Simulation summary

PET-MAD-S 1.6 (machine-learned potential) predicts that orthorhombic AlHf5 in Cmmm, orthorhombic has a bulk modulus of 93 GPa.
optB88-vdW predicts that rhombohedral HI2La in R3m, rhombohedral has a bulk modulus of 24 GPa.
SevenNet-l3i5 (machine-learned potential) predicts that tetragonal Ba5CaGa2O2 in I4/mmm, tetragonal has a bulk modulus of 31 GPa.
PBEsol predicts that tetragonal Cl4I2K2S in I4/m, tetragonal has a bulk modulus of 12 GPa.
PET-OMAD-S (machine-learned potential) gives hexagonal Cd2Sc in P6/mmm, hexagonal a bulk modulus of 69 GPa.
PBEsol gives monoclinic Cs2Mg2S4Sr in C2/m, monoclinic a bulk modulus of 27 GPa.
PET-MAD-S 1.6 (machine-learned potential) predicts that trigonal Cd2MgO6Zn3 in P3m1, trigonal has a bulk modulus of 123 GPa.
LDA gives cubic AlNY3 in Pm-3m, cubic a bulk modulus of 101 GPa.
r2SCAN gives tetragonal Co2PdPt in P4mm, tetragonal (remark: doubtful: it relaxed to a cell whose proportions differ from the given one's by over 8%) a bulk modulus of 209 GPa.
PET-OMAD-S (machine-learned potential) gives BaMgAu in P-6m2 a bulk modulus of 32 GPa.
PBEsol gives orthorhombic F7InSc2 in Cmmm, orthorhombic a bulk modulus of 83 GPa.
PBEsol gives orthorhombic Al4Ga2Sr in Cmmm, orthorhombic a bulk modulus of 60 GPa.